First-principles data

According to rSCAN, monoclinic YScAlInN$_{4}$ (space group Cm) (-1.2% uniaxial strain along [001]) has an electron effective mass of 0.45 electron masses. According to DFT-PBEsol, trigonal Zn$_{2}$SSe (space group P3m1) (-4.5% biaxial strain in the (0001) plane, other dimensions held) has an electron effective mass of 0.15 electron masses. According to PBE+D4, orthorhombic Cs$_{4}$ClBr$_{3}$ (space group Cmmm) (-1.5% biaxial strain in the (001) plane) has an electron effective mass of 0.32 electron masses. At the DFT-PBEsol level, orthorhombic HfZr$_{2}$SnO$_{8}$ (space group Amm2) (+6.75% shear strain between [001] and [100]) shows an electron effective mass of 0.54 electron masses. At the DFT-PBEsol level, O3-type sodium cobalt oxide (remark: doubtful) shows an electron effective mass of 1.08 electron masses. According to DFT-PBEsol, a free-standing 2D crystal of In$_{3}$GaTe$_{2}$Se$_{2}$ has an electron effective mass of 0.18 electron masses. According to DFT-PBEsol, rhombohedral MgInAlO$_{4}$ (space group R3m) (at 4.5 GPa) has an electron effective mass of 0.31 electron masses. At the DFT (LDA) level, trigonal Mo$_{2}$STe$_{3}$ (space group P3m1) (-1% biaxial strain in the (0001) plane) (remark: doubtful) shows an electron effective mass of 0.54 electron masses.